First-principles data

formula, case, method, remark, result
diamond cubic Si, "C_i-H_i complex, charge 0, spin 1/2, about C1 symmetry, nucleus: H with 1 C at 1.10 Å, part of the defect, 2.33 Å from the atom with the most spin", r²SCAN on HSE06 geometries, -, isotropic hyperfine constant a of the ¹H nucleus -0.91 MHz; electron–nuclear dipolar coupling A_dip of ¹H (A∥ = A_iso + 2A_dip) 1.34 MHz; local spin population from Voronoi analysis 0.002 electrons
non-crystalline InGaZnO4 with 6.9 surface OH groups per square nanometer, "reaction [C4H9S]* + Ru(tmm)(CO)3 → [C4H9S]Ru(tmm)(CO)2* + CO (Ru(tmm)(CO)3 = tricarbonyl(trimethylenemethane)ruthenium) at a full inhibitor layer of butanethiol (bound by BuSH + OH* → C4H9S* + H2O; 5.2 per nm²), less one molecule per cell,, 1.16 nm² of surface per supercell", optB88-vdW//r²SCAN+rVV10, not checked against measurements; one patch of a glass that a learned potential made; the slab has a lower form, energy of the adsorbed products relative to the separated reactants 1.21 eV
Y_i in amorphous W2N, "optimized from starting points in the largest free-volume pockets, avg. over sites", PBEsol on r²SCAN geometries, the same calculation in r2SCAN missed its lab check; a learned potential made the glass; a lower path may be missing; the glass settled further at some sites; single hops understate the barrier to diffusion, "migration barrier of the lowest-energy single hop, relative to its starting site 2.55 eV; transition-state solution energy for the easiest hop, relative to bulk yttrium 0.70 eV"
B2 AlRu, Fe_Al center, DFT-r2SCAN, not checked against measurements, "one third of the trace of the isotropic elastic dipole tensor, Tr(P)/3 (positive if the defect expands the lattice) -1.3 eV"
gaseous GeH2(thf)⁺, "doublet, cation of: dihydrido(tetrahydrofuran)germanium", ωB97X-D3(BJ), -, distance between the central Ge atom and a coordinating H atom 1.538 angstrom; Ge–O distance 1.906 angstrom; hydrogen–germanium–hydrogen angle 118 degrees; smallest H–Ge–O valence angle 99 degrees; largest H–Ge–O bond angle 100 degrees
*Al(C2H5)Br → *Al(C2H5) + *Br on the Al/Sc-terminated Al3Sc(111) facet, -, optB88-vdW//rev-vdW-DF2, the same calculation in rev-vdW-DF2 missed its lab check, transition-state energy relative to the adsorbed reactant 0.11 eV
gas-phase reaction Sb(NHMe)3 → Sb(NHMe)2 + NHMe, -, a collision-limit estimate on ωB97M-V//PBE0-D3(BJ), not checked against measurements, common logarithm of an upper bound on the high-pressure-limit rate constant in s⁻¹ at 200 °C -8.8; common logarithm of an upper bound on the high-pressure-limit rate constant in s⁻¹ at 300 °C -3.9; common logarithm of an upper bound on the high-pressure-limit rate constant in s⁻¹ at 400 °C -0.5
vacuum-separated HfO2 (-101) slab containing 10 cation layers and constructed from the monoclinic structure (space group P21/c), clean surface, r²SCAN+rVV10, not checked against measurements, average bond length d_avg of surface O coordinated to 2 metal atoms 2.01 angstrom; avg. Bader charge of surface O (CN = 2) -1.27 e; average bond length d_avg of surface O coordinated to 3 metal atoms 2.11 angstrom; avg. Bader charge of surface O (CN = 3) -1.30 e